1. cubic BAs (F-43m, No. 216), Ba-for-B substitution: HSE06 hybrid DFT (remark: not checked against measurements) free-to-bound emission linewidth at room temperature (hole capture in charge state -1) 0.25 eV
2. cubic ordered Mg0.25Zn0.75Se (P-43m, No. 215), interstitial W atom, ordered alloy: DD-RSH-CAM (remark: a lower state may be missing; this method missed its lab check on levels) emission linewidth at room temperature for electron capture by the +3 charge state 0.29 eV